First-principles data

| formula | symmetry | case | method | remark | result |
|---|---|---|---|---|---|
| β-ZrF4(100) + 1 ZrF4 unit | - | reaction Zr(acnac)3* + F* → ZrF(acnac)3(g) (acnac = 4-iminopent-2-en-2-olate) at the added Zr atom (originally bonded to 6 F), 1.54 nm² cell | rev-vdW-DF2//r2SCAN+rVV10 | not checked against measurements; a state may be metastable | energy cost of releasing the etch product from the surface into the gas phase 2.76 eV |
| NbP | I4_1md | NbAs-type structure, in shear on (001) along [110], other stresses relaxed | RPBE | - | true shear stress τ at γ = 1.4% 1.46 GPa; true shear stress τ at γ = 3.5% 3.65 GPa; true shear stress τ at γ = 7% 7.24 GPa; true shear stress τ at γ = 10.5% 10.5 GPa; true shear stress τ at γ = 14% 13.1 GPa; true shear stress τ at γ = 17.5% 14.9 GPa |
| glassy AlN | - | reaction Al-N + H2S → Al-SH + H-N of one molecule with one Al-N bond, at one 1.81 Å bond picked for a low transition state and for a low product, with the attacked Al bonded to 4 N, and the leaving N to 4 Al at angles of 86°, 109° and 126° to the bond | rev-vdW-DF2 on r2SCAN+rVV10 geometries | not checked against measurements; a learned potential made the glass; other bonds change too; the search is unsure in glasses with a metal | reactant complex energy with respect to the isolated molecule and the empty glass 1.25 eV |
| C interstitial near the SiO2/4H-SiC(1-100) interface | - | 6.2 Å into the 4H-SiC from interface 2, bonded to 1 C + 2 Si at charge +2, bonded to 4 Si at charge -2 | TASK | one site in one model; the defect moves or rebonds away from this site; its depth differs with its charge; the same calculation in HSE06 missed its lab check | (-1/-2) charge transition level above the VBM of 4H-SiC 2.68 eV |
| baddeleyite-type HfO2 | - | strontium at the hafnium position neighboring an oxygen-site vacancy, on the O site with 3 Hf neighbours at a mean 2.08 Å, net spin 0 μB at charge 0 and 1 μB at charge -1 | HSE06 + one-dimensional multiphonon theory | such values missed their lab check badly, and real capture can be far faster | σ_n(T = 300 K) for direct multiphonon capture of an electron at a defect of charge 0 1.3e-14 cm²; σ_n(T = 150 K) for direct multiphonon capture of an electron at a defect of charge 0 2.1e-14 cm²; σ_n(T = 450 K) for direct multiphonon capture of an electron at a defect of charge 0 8.9e-15 cm²; electron capture coefficient C_n at 300 K by direct multiphonon capture, initial charge state 0 1.2e-07 cm³/s; activation energy of the electron capture cross-section near 300 K, charge state 0 -0.02 eV |
| Si-H/NH-terminated β-Si3N4(0001) at 6.0 and 6.0 nm⁻² respectively | - | etch step (*N)2(*NH)SiH + H2O(g) → (*N)2(*NH)Si(OH) + H2(g) (H2O replacing H), 1.50 nm² cell | r2SCAN+rVV10 | this method missed its lab check on barriers | activation barrier relative to the adsorbed reactants 1.72 eV; ΔE_TS vs. isolated reactants 1.30 eV; ΔE‡_rev (adsorbed products → TS) 2.45 eV; largest forward energy span between any two states of the reaction profile, including desorption 1.72 eV |
| AlBrI2* → AlI2* + Br* over the clean Al-terminated D023-ZrAl3(110) surface | - | - | harmonic transition-state theory on RPBE//rev-vdW-DF2 | - | 200 °C forward rate constant, log10(k/s⁻¹) 12.3; 300 °C forward rate constant, log10(k/s⁻¹) 12.3; 400 °C forward rate constant, log10(k/s⁻¹) 12.3; log10 of the reverse rate coefficient in s⁻¹ per surface site at 300 °C, for unit coverages of the reacting species 10.1; log10 of the probability of reaction per surface impingement from the gas at 300 °C 0.0 |
| V_C near the Al2O3/4H-SiC(0001) interface | - | 4.0 Å into the 4H-SiC from interface 1, the Si face, (0001), of 4H-SiC against Al2O3, at a site bonded to 4 Si | HSE06 | one site in one model; this method missed its lab check | (-1/-2) charge transition level above the VBM of 4H-SiC 2.81 eV; (-1/-2) level below E_C of 4H-SiC 0.32 eV; thermodynamic transition level ε(-1/-2) relative to the valence band maximum of amorphous Al2O3 4.34 eV; conduction band minimum of amorphous Al2O3 minus the (-1/-2) charge transition level 1.09 eV |
| amorphous In-Ga-Zn oxide (In:Ga:Zn = 5:1:6) | - | O atom (bonded to 2 In and 2 Zn; 3.71 Å from the defect) at interstitial H (charge +1; as a hydroxyl; nearest metals In at 2.6 Å, In at 2.7 Å, In at 2.7 Å, Zn at 2.9 Å and Ga at 2.9 Å) | r2SCAN | such values missed their lab check; a learned potential made the glass; includes a lasting rearrangement of the glass | ¹⁷O quadrupolar coupling constant C_Q 6.28 MHz; EFG asymmetry parameter η 0.10 |
| amorphous In-Ga mixed oxide with a molar In-to-Ga ratio of 2:1 | - | O atom (neighbours In at 2.08 Å (which has 5 O), In at 2.09 Å (5 O), In at 2.24 Å (6 O); 2.63 Å from the defect) at an O vacancy (charge +2; the missing O was bonded to 2 In and 1 Ga; nearest metals Ga at 2.1 Å, In at 2.3 Å, In at 2.4 Å, In at 3.4 Å and In at 3.6 Å) | LAK on r2SCAN geometries | such values missed their lab check; a learned potential made the glass | ¹⁷O quadrupolar coupling constant C_Q 4.55 MHz; EFG asymmetry parameter η 0.71 |
| a single Sb adatom on Si(111), with one Cl on each top Si atom | - | - | transition-state theory on r2SCAN+rVV10 | this method missed its lab check on barriers; a barrier under about 0.01 eV isn't resolved; the adatom is metastable, as it's lower once it enters or rearranges the surface; the prefactor is assumed, and may be tenfold off; only a scale, as the barrier is under 3 kT | Γ_hop per path in the easiest direction at 25 °C 4.7e+12 s⁻¹; Γ_hop per path in the easiest direction at 100 °C 6.3e+12 s⁻¹; Γ_hop per path in the easiest direction at 250 °C 9.3e+12 s⁻¹; Γ_hop per path in the easiest direction at 400 °C 1.2e+13 s⁻¹ |
| clean (10-10) surface of wurtzite ZnO | - | F atom (in F4W; bonded to W; one of 3 alike) of the adsorbed product of the step WF5* → WF4* + F* (earlier: WF6 dissociates at its bond to F), coverage 0.75 per nm² | PBEsol ΔSCF on r2SCAN+rVV10 geometries | its lab check passed, but had no case like this; the product may have lower forms; less sure, as electrons probably drifted into a level that the hole pulls down | E_B(F 1s) (adsorbate-free surface E_vac = 0, calibrated to one experimental line) 690.40 eV |
| MoCp(CO)2(NO) adsorbed on Mo(110) precovered with 9.1 CO per nm² | - | 1.75 nm² cell | rev-vdW-DF2 | this method missed its lab check on clean surfaces; an adsorbed state may be short-lived | adsorption energy E_ads (negative = bound) -5.01 eV |
| O interstitial near the Si(001) interface with Si4O5N2 | - | 0.1 Å into the amorphous Si4O5N2 from interface 1, bonded to 2 Si at charge 0, bonded to 2 Si at charge -2 | HSE06 | one site in one model; its rebonding leaves an atom further out short of a bond; this method missed its lab check | Fermi contact coupling of 29Si at the atom carrying the most spin, charge state -1 -193.2 MHz |
| YAG (Y3Al5O12) | - | lead at the yttrium position | HSE06 | a charge may not be stable; this method missed its lab check on levels | photoluminescence linewidth at 300 K for recombination of a conduction-band electron with the defect in charge state 0 0.70 eV |
| alpha-cristobalite SiO2 (101) surface, single silanol coverage 4.9 /nm² | - | reaction O-SiMe3* + [AlMe2(OiPr)]2 → O-Al2Me3(OiPr)2* + SiMe4 (inhibitor's displacement; following O-H* + SiMe3(NMe2) → O-SiMe3* + HNMe2; the grafted Si is bonded to one O of the surface), 1.63 nm² cell | r2SCAN+rVV10 | the saddle covers only part of the step | ZPE correction to the activation barrier, relative to the adsorbed state -0.02 eV; ZPE(TS) − ZPE(separated reactants) -0.01 eV |
| gaseous BiI3 | - | name: bismuth triiodide | binary-encounter-Bethe (BEB) theory on G0W0 levels//ωB97X-D3(BJ) | this method missed its lab check | peak electron-impact TICS 22.2 Å² |
| cubic In2O3 (Ia-3) doped with 1.9×10²¹ cm⁻³ Br (4.17% of the O sites) | - | periodic array of neutral dopants, at the undoped r2SCAN lattice, no spin-orbit coupling | LAK on r2SCAN geometries | the same calculation in HSE06 missed its lab check | computed doping-induced band gap change between the host-like band edges 0.067 eV |
| Zr substituting for Ni at the Σ5 (210)[001] symmetric tilt grain boundary in CsCl-type NiAl | - | one Zr atom per 0.37 nm² of boundary, pulled along its normal at 0 K with the lateral lattice held, 88-site bicrystal 5.7 Å across at its narrowest with boundaries 14 Å apart | PBEsol | not checked against measurements; a rearranged structure's, as it gave way in part first, so it may depend much on the loading steps; usually a few % past an instability | theoretical tensile strength from the maximum of the normal stress–strain curve 14.9 GPa |
| the reaction cyclo[CCH(O)CH2CH2CCHCH2CH2]* + O* → cyclo[CCCH2CH2CCH(O)CH2CH2]* + OH* on Ir(100) | - | - | rev-vdW-DF2 | not checked against measurements | reaction energy for separately adsorbed reactants and products -0.50 eV |
| ZnInGaO4 | R3m | fluorine interstitial defect, ordered model, charge -1 | HSE06 (partly with r2SCAN force constants) + T-matrix | not checked against measurements; the defect's scattering is probably a little low; a charged defect's resonance can depend on the cell's size; the real, disordered material conducts heat much less well | lowest frequency of resonant phonon scattering, identified from phase shifts, sharp or broad 4.0 THz |
| boron diffusion from below toward the Ru(10-11) surface | - | 1.5 B atoms/nm², from its most stable site 2.15 to 4.3 Å deep to that up to 2.15 Å deep | BEEF-vdW on rescaled rev-vdW-DF2 geometries | not checked against measurements | zero-point-exclusive overall barrier height 1.57 eV |
| RhCl(PF3)2* dissociation to Rh(PF3)2* + Cl* on Al/Rh(211) with 5.6 Al atoms/nm² | - | 1.78 nm² cell | harmonic transition-state theory on optB88-vdW//rev-vdW-DF2 | the same calculation in rev-vdW-DF2 missed its lab check on clean surfaces' barriers; an adsorbed state may be short-lived; it may split as it lands; may be too fast, as any rise to the separated fragments isn't counted | 200 °C forward rate constant, log10(k/s⁻¹) 12.2; 300 °C forward rate constant, log10(k/s⁻¹) 12.2; 400 °C forward rate constant, log10(k/s⁻¹) 12.2 |
| Nb | Im-3m | in tension along [111], other stresses relaxed | r2SCAN | past the first instability in r2SCAN | length of the most stretched Nb–Nb bond at 30% tensile strain 3.719 Å; length of the most stretched Nb–Nb bond at 32.5% tensile strain 3.791 Å; length of the most stretched Nb–Nb bond at 35% tensile strain 3.862 Å; length of the most stretched Nb–Nb bond at 36.4% tensile strain 3.901 Å; length of the most stretched Nb–Nb bond at 37.5% tensile strain 3.934 Å; length of the most stretched Nb–Nb bond at 40% tensile strain 4.005 Å |